Simulation summary

Task: estimate the r2SCAN + Boltzmann transport result for Rh₃Nb (space group P6₃/mmc, No. 194) (remark: this method missed its lab check).
Answer: ρph along the a axis at 373 K 14.4 micro-ohm cm, phonon-limited electrical resistivity along c at 373 K 13.2 micro-ohm cm and directionally averaged electron-phonon resistivity at 373 K 13.9 micro-ohm cm

Task: estimate the HSE06 (partly with r2SCAN force constants) + T-matrix and Boltzmann transport result for Mg on B's site in BN (space group F-43m) (charge -1, no free-carrier scattering, 1e20 defects/cm³) (remark: the same calculation in r2SCAN missed its lab check on dopants that give free carriers; the defect's scattering is probably a little low).
Answer: reduction in lattice thermal conductivity at room temperature 54 % and increase in thermal resistivity at room temperature 1.3 m K/kW

Task: estimate the RPBE result for substitutional Al on W sites at the (112)[11̄0] symmetric tilt grain boundary of C11b-WSi₂ (Γ = 1/0.82 atoms/nm²) (remark: not checked against measurements).
Answer: Δ(2γ_int) per solute atom in the Rice-Wang model, solute at its most stable site on either fracture surface (negative = embrittling) -1.52 eV

Q: What does r2SCAN on r2SCAN+rVV10 geometries give for a C atom (bonded to 3 H and O) of intact adsorbed SiMe3(OMe) on bare Ru(0001) (coverage 0.99 per nm²)?
A: The ground-state Bader charge of C is 0.44 e, the QTAIM charge of C in the presence of the core hole, including the hole's charge is -0.64 e and the core-hole-induced increase in the adsorbate's Bader electron count (overestimates CT) is 0.42.

Q: What does RPBE ΔSCF on r2SCAN+rVV10 geometries give for an O atom (bonded to H and C; donating an H bond to O) of intact adsorbed acetylacetone (enol) on bare CoSi2(111), ending in a Si-Co-Si trilayer (coverage 0.91 per nm²) (remark: not checked against measurements)?
A: The core-level O 1s binding-energy shift (relative to O bonded to H and C in gaseous Hacac, after adding the adsorbate-free surface's work function) is -0.67 eV.

Task: estimate the r2SCAN with semicore states result for an In atom (bonded to 6 O at 2.14 to 2.24 Å) in amorphous In-Ga-O with In:Ga = 3:1 (defect-free, melt-quenched sample 4) (remark: such values missed their lab check, which had only other elements; a learned potential made the glass).
Answer: ¹¹⁵In quadrupolar coupling constant C_Q -113 MHz

Q: What does r2SCAN+rVV10 give for the etch step HF(g) → F (on 1 Ti) + H (on 1 O) (HF splitting its H-F bond, starting over Ti and O) on bare rutile TiO2(110) (1.15 nm² cell) (remark: sensitive to the slab's thickness)?
A: The zero-point contribution to the reaction energy, referenced to the separated reactants and taken to the product is 0.09 eV.

Task: estimate the HSE06 result for Sn_In + H near the interface of amorphous HfO₂ on amorphous In₂O₃ (0.3 Å into the a-In₂O₃ from interface 1) (remark: one site in one model).
Answer: net magnetic moment (spin only) in charge state +1 1 μB and largest Hirshfeld-projected spin on any one atom, an Sn atom, charge state +1 0.35 μB

Task: estimate the HSE06 result for an O vacancy near the Al₂O₃/cation-terminated In₀.₅Ga₀.₅As(001) interface (5.8 Å into the amorphous Al2O3 from interface 2, the lower cation-terminated (001) face of In0.5Ga0.5As against Al2O3, at a site bonded to 3 Al) (remark: one site in one model; a metastable level; not converged with the cell's size; this method missed its lab check).
Answer: (+1/0) charge transition level above the VBM of In₀.₅Ga₀.₅As 0.49 eV, CTL (+1/0) depth below the In₀.₅Ga₀.₅As CBM 0.03 eV, ε(+1/0) − E_VBM, a-Al₂O₃ 2.67 eV and trap level (+1/0) below EC of a-Al₂O₃ 2.77 eV

Task: estimate the HSE06 ΔSCF on r2SCAN+rVV10 geometries result for a B atom (bonded to 3 Cl, and to O of the surface) of intact adsorbed BCl3 on pristine MgO(100) (areal coverage of 0.71 per square nanometer) (remark: not checked against measurements; a bond of the surface opens).
Answer: B 1s core-level shift with respect to B bound to 3 Cl atoms in gaseous BCl₃ -2.70 eV

Task: estimate the HSE06 result for P on O's site in monoclinic HfO2 (space group P21/c) (on the O site with 3 Hf neighbours at a mean 2.08 Å, net spin 1 μB at charge +6 and 0 μB at charge +5, in a metastable form at charge +5) (remark: it has rearranged away from the named sites; one charge is never the lowest (negative U); an unsure charge correction).
Answer: transition level (5+/6+) above Ev 1.36 eV and transition level (5+/6+) below Ec 4.36 eV

Q: What does transition-state theory on r2SCAN+rVV10 give for Hf(NO3)4 adsorbed on a full inhibitor layer of acetic acid (bound by AcOH → C2H3O2* + ½ H2; 6.7 per nm²), less one molecule per cell, on clean copper (111) surface (at a gas pressure of 10 Pa, in a 1.48 nm² simulation cell) (remark: not checked against measurements; with estimated vibrations)?
A: The log10 of the equilibrium site occupancy (fraction of sites) by the intact molecule at 250 °C, neglecting reactions is -6.3.

Task: estimate the harmonic transition-state theory on rev-vdW-DF2 result for the surface reaction CH₃C(CH₂)N(a) → CH₃C(CH)N(a) + H(a) on the Si termination of hexagonal MoSi₂(101̄1) (remark: this method missed its lab check on barriers).
Answer: log₁₀ of the forward rate constant kf (s⁻¹) at 200 °C 4.6, log₁₀ of the forward rate constant kf (s⁻¹) at 300 °C 6.0, log₁₀ of the forward rate constant kf (s⁻¹) at 400 °C 7.0 and log₁₀(k_−1/s⁻¹), reverse step, per site with θ = 1 for each reacting adsorbate, T = 300 °C 3.1

Task: estimate the RPBE//rev-vdW-DF2 result for C₂H₂ on Ir(211) (remark: the same calculation in rev-vdW-DF2 missed its lab check).
Answer: surface binding energy of the adsorbate, Eb (negative if bound) -2.56 eV and formation energy with CH₄(g) and H₂(g) as reference states 1.98 eV

Task: estimate the CCSD(T)//ωB97X-D3(BJ) result for the gas-phase dissociative ionization e⁻ + Ge(OH)3 → Ge(OH)2 + OH⁺ + 2 e⁻ (remark: not checked against measurements).
Answer: thermodynamic energy threshold E_thr at 0 K 15.00 eV

Task: estimate the r2SCAN+rVV10 result for one HF molecule in hydrogenated a-Si containing 10 atomic percent hydrogen (represented by H₁₂Si₁₀₈) (lowest-energy interstitial site of one cell, centre 2.43 Å from the nearest pristine host atom, shortest nonbonded contact H···H 1.60 Å, static configuration) (remark: a learned potential made the glass; for the intact gas, which may also react with the glass).
Answer: net Bader charge on the molecule -0.06 e, bond distance within the molecule 0.944 Å, largest shift in position of a host atom 0.07 Å and glass strain energy 0.01 eV

Task: estimate the r2SCAN+rVV10 result for ZrO₂:Sm (18.8 cat%) in the monoclinic P21/c phase with compensating V_O on 4.69% of sites (cell and ions relaxed to zero stress, single Zr₂₆Sm₆O₆₁ SQS cell) (remark: not checked against measurements; the polar phase is strongly distorted).
Answer: ΔE relative to the polar Pca2_1 phase 13.5 meV per formula unit

Q: What does DD-r2SCAN give for a Ti interstitial defect (Tiᵢ) in 4H-SiC (μ_tot(q = +4) = 0 μB, μ_tot(q = +3) = 1 μB) (remark: an unsure charge correction; such values missed their lab check)?
A: The Franck–Condon relaxation energy in charge state +4 after a vertical transition from charge state +3 is 0.45 eV, the Huang-Rhys parameter for charge state +4, from the relaxed geometry of charge state +3 is 8.2, the effective phonon energy ħΩ in charge state +4, along the +4/+3 configuration coordinate is 48 meV, the Franck–Condon relaxation energy in charge state +3 after a vertical transition from charge state +4 is 0.47 eV, the Huang-Rhys parameter for charge state +3, from the relaxed geometry of charge state +4 is 8.3 and the effective phonon energy ħΩ in charge state +3, along the +4/+3 configuration coordinate is 50 meV.

Q: What does r2SCAN-D4//ωB97X-D3(BJ) give for the gas-phase dissociative electron attachment e⁻ + SnHMe → SnH + CH3⁻ (remark: not checked against measurements)?
A: The thermodynamic energy threshold E_thr at 0 K is 2.24 eV.

Q: What does ωB97M-V/C-PCM//B3LYP-D4 give for the oxidative attack of HOCl on the Si–Ge bond of the Si(GeH₃)(OH)₂–GeH₃ cluster model of SiGe in water (3 additional explicit water molecules, 1 M etchant, stepwise oxidation) (remark: this method missed its lab check; ωB97M-V's barriers for Ge and SiGe are far above those from measured etch rates)?
A: The free energy of activation ΔG_act (25 °C, max. rise from reactants or any prior minimum) is 95.4 kJ mol⁻¹ and the per-bond log10 TST rate (rate in s⁻¹) for 1 M etchant at T = 25 °C is -3.9.

Task: estimate the ωB97M-V//ωB97X-D3(BJ) result for bond cleavage in gaseous CBrI₂⁻ yielding CBrI⁻ and a neutral I atom (remark: not checked against measurements).
Answer: ΔE of dissociation at 0 K 2.05 eV

Task: estimate the ωB97X-D3(BJ) result for the pre-reaction adduct of MoO₂Br₂ and Si(OOH)(OSiH₃)₃ on the gas-phase pathway to MoO(OOSi(OSiH₃)₃)(OH)Br₂ (singlet; second reactant: a molecular model of a hydroperoxide; surface modeled: silica).
Answer: entropy relative to the separated reactants at 298 K and 1 bar -200.4 J/(mol K), bond length d_Mo–O of the additional bond between the two reacting species 2.55 Å, MBO of the extra Mo–O bond between the two reactants 0.14 and sum of Hirshfeld atomic charges Σq over the fragment from reactant 1 0.03 e

Task: estimate the r2SCAN+rVV10 result for Cl₂ adsorbed at the bare (110) facet of InP (molecular adsorbate, areal density 0.68 nm⁻²) (remark: this method missed its lab check; at best metastable, as a reacted form is lower in r2SCAN+rVV10).
Answer: adsorption energy, negative when adsorption is favourable -0.61 eV

Task: estimate the rev-vdW-DF2 result for SiH4 adsorbed on Si-terminated MnP-type RhSi(011) (axes b < a < c).
Answer: nearest surface Rh distance from adsorbate Si 2.52 Å, nearest surface Rh distance from adsorbate H 1.68 Å and length of the longest Si-H bond within the adsorbed species 1.74 Å